Simulation summary

Q: What does HSE06+rVV10 on r2SCAN+rVV10 geometries give for one Mg atom on defect-free freestanding single-layer 1H-WSe₂ (remark: the same calculation in r2SCAN+rVV10 missed its lab check)?
A: The binding energy at the most stable site, relative to the free atom (positive = bound) is 0.30 eV and the saddle-point energy for passing through, measured from the free-atom limit is 3.44 eV.

Task: estimate the PBE0-D3(BJ)//ωB97X-D3(BJ) result for gaseous SnCl3(NHMe) (name: trichloro(methylamido)tin) (remark: not checked against measurements).
Answer: vertical IE 9.56 eV, VEA 0.67 eV, EA_ad 2.05 eV and anion vertical electron detachment energy (VEDE) 3.44 eV